Simulation summary

Crystal & Space group & Case & Theory & Remark & Result \\
\hline
orthorhombic ZrCoGe & Pnma, #62 & (001) face, film 3.6 angstroms in thickness & SOGGA & - & electron work function 3.6 eV \\
HfZrBi & Pnma & (100) surface, 11.2 Å film & HISS+SOC & doubtful: it includes the strain energy of another functional's geometry & γ$_{surf}$ 1.8 J/m^2 \\